Computed values

crystal & space group & system & functional & remark & highest optical phonon frequency at Γ [cm⁻¹] \\
\hline
beta-AgMgSb & - & +2.25% (100) biaxial strain, out-of-plane dimension fixed & DFT (r2SCAN) & without LO-TO splitting & 182 \\
rhombohedral Al$_{7}$P$_{5}$As$_{2}$ & R3m, no. 160 & - & DFT-PBEsol & without LO-TO splitting & 470 \\